Simulation summary

compound; system; method; remark; result
gaseous ZrCl2I⁺; singlet, cation of: dichloroiodozirconium; ωB97X-D3(BJ); -; vibrational zero-point energy 0.094 eV
gaseous Li(allyl)⁻; doublet, anion of: (allyl)lithium; ωB97X-D3(BJ); more diffuse functions might bind the anion more; vibrational zero-point energy 1.861 eV
gaseous CrF2⁻; sextet, anion of: chromium difluoride; ωB97X-D3(BJ); -; vibrational zero-point energy 0.072 eV
gaseous Pd(CO); name: carbonylpalladium; ωB97X-D3(BJ); -; vibrational zero-point energy 0.195 eV
gaseous TeH⁻; singlet, anion of: tellurium monohydride; ωB97X-D3(BJ); -; "vibrational zero-point energy 0.131 eV; vibrational wavenumber in the harmonic approximation 2118 cm-1"
gaseous SbEt⁺; doublet, cation of: ethylantimony; ωB97X-D3(BJ); -; "vibrational zero-point energy 1.716 eV; maximum harmonic vibrational wavenumber 3160 cm-1"
gaseous SiMe2F⁺; singlet, cation of: fluorodimethylsilicon; ωB97X-D3(BJ); -; vibrational zero-point energy 2.075 eV
gaseous MnH(CO)4; name: tetracarbonylhydridomanganese; ωB97X-D3(BJ); -; vibrational zero-point energy 1.128 eV
gaseous SnEtCl⁺; doublet, cation of: chloro(ethyl)tin; ωB97X-D3(BJ); -; vibrational zero-point energy 1.758 eV
gaseous IrCp(CO)(SMe2)⁻; doublet, in loosely held pieces, anion of: carbonyl(cyclopentadienyl)(dimethyl sulfide)iridium; ωB97X-D3(BJ); the ion is at best metastable; vibrational zero-point energy 4.584 eV
gaseous SiS; name: silicon monosulfide; ωB97X-D3(BJ); -; "vibrational zero-point energy 0.050 eV; vibrational wavenumber in the harmonic approximation 799 cm-1"
gaseous Nb(vinyl)Cl4⁻; doublet, anion of: tetrachloro(vinyl)niobium; ωB97X-D3(BJ); -; vibrational zero-point energy 1.261 eV
gaseous In(OH)⁺; doublet, cation of: hydroxoindium; ωB97X-D3(BJ); -; vibrational zero-point energy 0.312 eV
gaseous C3F3⁻; singlet, anion of: trifluoropropargyl radical; ωB97X-D3(BJ); -; "vibrational zero-point energy 0.546 eV; harmonic wavenumber of the lowest-frequency vibration 104 cm-1; maximum harmonic vibrational wavenumber 1995 cm-1"
gaseous GeF; name: fluorogermylidyne radical; ωB97X-D3(BJ); -; "vibrational zero-point energy 0.042 eV; vibrational wavenumber in the harmonic approximation 672 cm-1"
gaseous TaF5⁺; doublet, cation of: tantalum pentafluoride; ωB97X-D3(BJ); -; "vibrational zero-point energy 0.277 eV; harmonic wavenumber of the lowest-frequency vibration 67 cm-1; maximum harmonic vibrational wavenumber 805 cm-1"
gaseous MoCl⁻; septet, anion of: molybdenum monochloride; ωB97X-D3(BJ); a ground state's spin is unsure; "vibrational zero-point energy 0.015 eV; vibrational wavenumber in the harmonic approximation 242 cm-1"
gaseous thd⁺; singlet, rearranged, cation of: the neutral radical of the 2,2,6,6-tetramethyl-3,5-heptanedionato ligand; ωB97X-D3(BJ); -; vibrational zero-point energy 7.684 eV
gaseous RhF2⁺; triplet, cation of: rhodium difluoride; ωB97X-D3(BJ); -; vibrational zero-point energy 0.123 eV
gaseous PO2⁺; singlet, cation of: phosphorus dioxide; ωB97X-D3(BJ); -; vibrational zero-point energy 0.211 eV
gaseous GeH2(py); name: dihydrido(pyridine)germanium; ωB97X-D3(BJ); -; vibrational zero-point energy 2.879 eV
gaseous LaH(OMe)2⁻; doublet, anion of: hydridodimethoxolanthanum; ωB97X-D3(BJ); -; vibrational zero-point energy 2.298 eV
gaseous CrO2Br; name: bromodioxochromium; ωB97X-D3(BJ); -; vibrational zero-point energy 0.195 eV
gaseous Ru(chd)(CO)3; name: tricarbonyl(1,3-cyclohexadiene)ruthenium; ωB97X-D3(BJ); -; vibrational zero-point energy 4.149 eV